First-principles data

Cd2GaSbS2 (space group Cmc2_1, orthorhombic), (1 0 0) face | r2SCAN+rVV10 | E_vac − E_VBM 5.32 eV
Li2BaSiS4 (space group I-42m), (100) surface | r2SCAN meta-GGA | E_vac − E_VBM 6.28 eV
KNaAl2Sb8 (space group P2_1/m, monoclinic), (0 0 1) face | r2SCAN+rVV10 | E_vac − E_VBM 4.35 eV
CsMoOBr2F3 (space group C2/m), (001) surface | r2SCAN+rVV10 | E_vac − E_VBM 7.74 eV
Li3PSe4 (space group Pmn2_1, orthorhombic), (1 1 0) face | r2SCAN+rVV10 | E_vac − E_VBM 5.77 eV
Al3Si9O3N13 (space group P6_3/m, hexagonal), (10-10) face | r2SCAN meta-GGA | E_vac − E_VBM 6.14 eV
LiYS2 (space group R-3m), (0001) surface | r2SCAN meta-GGA | E_vac − E_VBM 5.00 eV
Sr7Ca4W2Re2O24 (space group I4_1/a, tetragonal), (0 0 1) face | r2SCAN meta-GGA | E_vac − E_VBM 3.99 eV